Crystal  Symmetry  Method  Remark  Excess enthalpy over a mechanical mixture of Cm InAl5N6 and Cm InB5N6 [meV per atom]
InAl2B3N6  Cm  MACE-MPA-0 (machine-learned potential)  doubtful: the cell and its end members may not have kept one structure  263.3